First-principles data

According to transition-state theory on RPBE//r2SCAN+rVV10, the reaction AsH3(g) + Cl* → AsH2* + HCl(g) (exchange with a surface group; the molecule's H atom bonds to the surface group's Cl atom, and the rest of the molecule stays on the surface) at a surface In atom on otherwise clean InP(001)-2×4 with mixed dimers (a neighbouring P bears H, 2.77 nm² cell) (remark: not checked against measurements; the barrier may be largely the molecule's release from another site; the products lie above the transition state) has a log10 of the rate of crossing the barrier in s⁻¹ (from the gas at 1 Torr, per free site, 400 °C) of -5.0, a log10 of the rate of crossing the barrier in s⁻¹ (from the gas at 1 Torr, per free site, 550 °C) of -3.7 and a log10 of the rate of crossing the barrier in s⁻¹ (from the gas at 1 Torr, per free site, 700 °C) of -2.8.

At the transition-state theory on ωB97M-V//r2SCAN+rVV10 with a CCSD(T) cluster correction level, the etch step (*Ge)2SiCl2 + Cl2(g) → (*Ge)SiCl3 + *GeCl (Cl2 breaking the Si-Ge back bond; once the site has reacted with 1 Cl2; Ge in place of two of the site's Si neighbours) on Si(100)(2×1)-Cl, one Cl atop each dimer atom (surface unit cell of 1.18 nm²) (remark: r2SCAN+rVV10 missed its lab check on barriers; a lower path may exist; includes the strain of a crowded layer) shows a log10 of the rate of crossing the barrier in s⁻¹ (from the gas at 1 Torr, per free site, 25 °C) of -5.9, a log10 of the rate of crossing the barrier in s⁻¹ (from the gas at 1 Torr, per free site, 250 °C) of -2.4, a log10 of the rate of crossing the barrier in s⁻¹ (from the gas at 1 Torr, per free site, 600 °C) of -0.3, a log10 of the rate constant of crossing the barrier in s⁻¹ (from the adsorbed state, 25 °C) of 0.8 and a log10 of the rate constant of crossing the barrier in s⁻¹ (from the adsorbed state, 250 °C) of 5.3.

According to transition-state theory on r2SCAN+rVV10, the reaction NH3(g) + C2H5* → NH2* + C2H6(g) (exchange with a surface group; the molecule's H atom bonds to the surface group's C atom, and the rest of the molecule stays on the surface) at a surface Ga atom on otherwise clean GaN(11-20) (a neighbouring N bears H, 1.14 nm² cell) (remark: not checked against measurements) has a log10 of the rate of crossing the barrier in s⁻¹ (from the gas at 1 Torr, per free site, 700 °C) of 0.4, a log10 of the rate of crossing the barrier in s⁻¹ (from the gas at 1 Torr, per free site, 900 °C) of 0.8, a log10 of the rate of crossing the barrier in s⁻¹ (from the gas at 1 Torr, per free site, 1100 °C) of 1.1, a log10 of the rate constant of crossing the barrier in s⁻¹ (from the adsorbed state, 700 °C) of 4.0, a log10 of the rate constant of crossing the barrier in s⁻¹ (from the adsorbed state, 900 °C) of 5.5 and a log10 of the rate constant of crossing the barrier in s⁻¹ (from the adsorbed state, 1100 °C) of 6.6.

According to transition-state theory on HSE06-D3(BJ)//r2SCAN+rVV10, the reaction PH3(g) → PH2* + H* (dissociative adsorption) at two bonded surface atoms (bare Ge and bare Ge) on H-covered Ge(110) surface, apart from the reacting sites (surface cell area 1.36 nm²) (remark: r2SCAN+rVV10 missed its lab check on barriers) has a log10 of the rate of crossing the barrier in s⁻¹ (from the gas at 1 Torr, per free site, 300 °C) of 2.6, a log10 of the rate of crossing the barrier in s⁻¹ (from the gas at 1 Torr, per free site, 400 °C) of 2.6, a log10 of the rate of crossing the barrier in s⁻¹ (from the gas at 1 Torr, per free site, 500 °C) of 2.5, a log10 of the rate constant of crossing the barrier in s⁻¹ (from the adsorbed state, 300 °C) of 4.8, a log10 of the rate constant of crossing the barrier in s⁻¹ (from the adsorbed state, 400 °C) of 5.9 and a log10 of the rate constant of crossing the barrier in s⁻¹ (from the adsorbed state, 500 °C) of 6.7.

At the transition-state theory on rev-vdW-DF2//r2SCAN+rVV10 level, the etch step CH3F(g) → CH3 (on 1 O) + F (on 1 Al) (CH3F breaking its C-F bond) on clean α-Al₂O₃(0001) (surface unit cell of 1.37 nm²) (remark: not checked against measurements) shows a log10 of the rate of crossing the barrier in s⁻¹ (from the gas at 1 Torr, per free site, 250 °C) of 0.0, a log10 of the rate of crossing the barrier in s⁻¹ (from the gas at 1 Torr, per free site, 600 °C) of 1.0, a log10 of the rate constant of crossing the barrier in s⁻¹ (from the adsorbed state, 25 °C) of -4.7, a log10 of the rate constant of crossing the barrier in s⁻¹ (from the adsorbed state, 250 °C) of 2.8 and a log10 of the rate constant of crossing the barrier in s⁻¹ (from the adsorbed state, 600 °C) of 6.9.

According to transition-state theory on ωB97M-V//r2SCAN+rVV10, the reaction O-GaMe2* + NH3 → O-GaMe(NH2)* + CH4 (co-reactant's ligand exchange; following O-H* + GaMe3 → O-GaMe2* + CH4; the grafted Ga is bonded to one O and one OH of the surface) on α-cristobalite SiO2(101) with 4.9 single silanols per nm² (1.63 nm² cell) (remark: r2SCAN+rVV10 missed its lab check on barriers) has a log10 of the rate of crossing the barrier in s⁻¹ (from the gas at 1 Torr, per free site, 200 °C) of -3.8, a log10 of the rate of crossing the barrier in s⁻¹ (from the gas at 1 Torr, per free site, 300 °C) of -2.9, a log10 of the rate of crossing the barrier in s⁻¹ (from the gas at 1 Torr, per free site, 400 °C) of -2.2, a log10 of the rate constant of crossing the barrier in s⁻¹ (from the adsorbed state, 100 °C) of -7.3, a log10 of the rate constant of crossing the barrier in s⁻¹ (from the adsorbed state, 200 °C) of -3.4 and a log10 of the rate constant of crossing the barrier in s⁻¹ (from the adsorbed state, 300 °C) of -0.9.

According to transition-state theory on ωB97M-V//r2SCAN+rVV10, the etch step CF4(g) → CF3 (on 1 O) + F (on 1 Zr) (CF4 breaking its C-F bond) on adsorbate-free m-ZrO₂(1̄11) (surface unit cell of 1.33 nm²) (remark: not checked against measurements) has a log10 of the rate of crossing the barrier in s⁻¹ (from the gas at 1 Torr, per free site, 25 °C) of -30.9, a log10 of the rate of crossing the barrier in s⁻¹ (from the gas at 1 Torr, per free site, 250 °C) of -16.7, a log10 of the rate of crossing the barrier in s⁻¹ (from the gas at 1 Torr, per free site, 600 °C) of -8.9, a log10 of the rate constant of crossing the barrier in s⁻¹ (from the adsorbed state, 25 °C) of -26.4, a log10 of the rate constant of crossing the barrier in s⁻¹ (from the adsorbed state, 250 °C) of -9.9 and a log10 of the rate constant of crossing the barrier in s⁻¹ (from the adsorbed state, 600 °C) of -1.1.

At the transition-state theory on RPBE//r2SCAN+rVV10 level, the etch step (*NH)(*O)SiF2 + HCl(g) → (*O)SiClF2···*NH2 (HCl adding across the Si-N back bond; once the site has reacted with 1 HF) on NH₂/OH/NH-terminated a-Si₂N₂O (1.7, 3.4 and 3.4 groups/nm², respectively) (Si center with initial d(Si–F) = 1.58, 1.60 Å, d(Si–O) = 1.62 Å and d(Si–N) = 1.68 Å, cell area 1.18 nm²) (remark: r2SCAN+rVV10 missed its lab check on barriers; a higher saddle may lie on the way; a lower path may exist; its edge-sharing tetrahedra may be unusually reactive; one patch of a glass that a learned potential made; one site of one small amorphous model; other bonds change too; the saddle covers only a later part of the step; the surface is metastable, as it has a lower form) shows a log10 of the rate of crossing the barrier in s⁻¹ (from the gas at 1 Torr, per free site, 25 °C) of -7.6, a log10 of the rate of crossing the barrier in s⁻¹ (from the gas at 1 Torr, per free site, 250 °C) of -3.5, a log10 of the rate of crossing the barrier in s⁻¹ (from the gas at 1 Torr, per free site, 600 °C) of -1.3 and a log10 of the rate constant of crossing the barrier in s⁻¹ (from the start of the path, 25 °C) of 0.4.